Computed values

[AM05] hexagonal Pt5Yb [P6/mmm, no. 191] (remark: doubtful: the average over energy may be far from the value at the Fermi level itself, and can even change the other way): density of states N(E) averaged over approximately E_F ± 0.2 eV = 3.466 states/eV per atom
[HSEsol] tetragonal Lu4SbSe3 [I4/mmm, no. 139]: V/N = 23.1 A^3/atom
[r²SCAN+SOC] cubic TlRh7 [Fm-3m, no. 225]: V/N = 14.6 A^3/atom
[PBEsol] orthorhombic GaZn2Pd4Mg [Cmmm, no. 65] (remark: doubtful: it relaxed to a cell whose proportions differ from the given one's by over 8%): V/N = 14.2 A^3/atom